DFT results

NaYC2O6 (C2) | DFT (PBE) | lattice constant a 6.997 Å | lattice constant b 5.100 Å | lattice constant c 7.517 Å | density 3.085 g/cm³ | mean distance to the nearest neighbour 1.508 Å | β of the conventional cell 111.4 °